Computed values

PBE+U predicts that monoclinic CuF₆Na₂V in P2₁/c, no. 14 has a maximum local spin moment of 1.900 μ_B. PBE predicts that tetragonal Cu₂NNi₂ in P4/mmm, no. 123 (+1.6% [110] uniaxial strain, lateral dimensions fixed) has a maximum local spin moment of 0.273 μ_B. r²SCAN predicts that trigonal Li₂MnO₈V₃ in P31c, no. 159 has a maximum local spin moment of 4.420 μ_B. LDA predicts that calcite-type manganese carbonate (remark: not the ground state) has a maximum local spin moment of 4.822 μ_B. As measured, MnCO3 (R-3c) has an ordered moment of 5 μB (calcite, for Mn). PBE+U gives orthorhombic Mn₃NiO₈Sn₂ in Imma, no. 74 a maximum local spin moment of 4.600 μ_B. PBE predicts that orthorhombic cobalt chromate in Cmcm, no. 63 (biaxial ε_∥ = +1.6%, (010) plane) has a maximum local spin moment of 2.428 μ_B, an energy relative to the unstrained structure of 3.317 meV per atom and a half-trace of the in-plane stress tensor (compression negative) of 2.629 GPa. PBE+U gives Ba2SrCr6O15 in C2 a maximum local spin moment of 2.920 μ_B. r²SCAN gives orthorhombic AgMnNiO₄ in Imma, no. 74 a maximum local spin moment of 3.010 μ_B. PBE predicts that rhombohedral Co₃Ga₃MnPb in R3, no. 146 has a maximum local spin moment of 3.440 μ_B. MS2 gives hexagonal BaMn₂O₆Sr in P-6m2, no. 187 (antiferromagnetic order between adjacent (0001) planes) a maximum local spin moment of 2.539 μ_B. PBE+U gives orthorhombic Gd₃GeRhSi in Pnma, no. 62 a maximum local spin moment of 6.960 μ_B. r²SCAN predicts that tetragonal CsMn₂O₁₀Ta₃ in P4/mmm, no. 123 has a maximum local spin moment of 4.620 μ_B. PBE+U predicts that tetragonal Co₉EuGe₄ in I4/mcm, no. 140 has a maximum local spin moment of 6.710 μ_B. PBE+U predicts that tetragonal CoF₆Lu in P4₂/mcm, no. 132 has a maximum local spin moment of 3.290 μ_B. PBE+U predicts that tetragonal CdNi₁₁O₁₆ in P-4m2, no. 115 has a maximum local spin moment of 2.020 μ_B. PBE+U predicts that monoclinic EuF₇Nb in P2₁/m, no. 11 has a maximum local spin moment of 6.710 μ_B. PBE+U predicts that orthorhombic CrNa₂O₃ in Fddd, no. 70 has a maximum local spin moment of 2.190 μ_B. PBEsol predicts that CdNdPd in P-62m has a maximum local spin moment of 3.158 μ_B. PBEsol gives tetragonal CaMn₂O₆Sr in P4/mmm, no. 123 (remark: not the ground state) a maximum local spin moment of 2.330 μ_B. r²SCAN predicts that rhombohedral CoF₈Na₅ in R-3m, no. 166 has a maximum local spin moment of 3.230 μ_B. PBEsol gives Cd2MnO4 in Fmmm (at 7.5 GPa) a maximum local spin moment of 2.455 μ_B. PBE+U predicts that Rb2NiP2O7 in Cm has a maximum local spin moment of 1.840 μ_B. PBEsol predicts that tetragonal CoCu₂MnO₄ in I-4m2, no. 119 (biaxial ε_∥ = +1%, (001) plane) has a maximum local spin moment of 3.586 μ_B, an energy relative to the unstrained structure of 1.648 meV per atom and a half-trace of the in-plane stress tensor (compression negative) of 2.972 GPa. r²SCAN gives MnZn2O3 in Immm a maximum local spin moment of 4.500 μ_B.